First-principles data

According to DFT (PBE), Pd3PtAl3Ge (#146) (remark: doubtful: it includes the strain energy of another functional's geometry) has an energy of mixing ΔE_mix (reference states: Pd4Al3Ge and Pt4Al3Ge, both in space group R3) of -15.25 meV atom⁻¹.